Calculated properties

compound & method & remark & ZPE-uncorrected reaction energy (electronic energies only) [eV] & reaction Gibbs energy at 200 °C with all gaseous species at partial pressures of 1 bar [eV] & reaction Gibbs energy at 300 °C with all gaseous species at partial pressures of 1 bar [eV] & reaction Gibbs energy at 400 °C with all gaseous species at partial pressures of 1 bar [eV] \\
\hline
Mo(s) formation from MoO$_2$Br$_2$(g) and 3 HCOOH(g) with 3 CO$_2$(g), 2 HBr(g) and 2 H$_2$O(g) as by-products & r²SCAN+rVV10//rev-vdW-DF2 & this method missed its lab check, putting depositions too far uphill & 0.68 & -1.28 & -1.64 & -2.00 \\
reaction Ru(CH2CHCHCH2)(CO)3(g) + 4 (CH3)2NNH2(g) → Ru(s) + 4 CH3NCH2(g) + 4 HCN(g) + 3 CO(g) + 7 H2(g) & optB88-vdW//rev-vdW-DF2 & this method missed its lab check, putting depositions too far uphill & 9.05 & -2.02 & -3.88 & -5.76 \\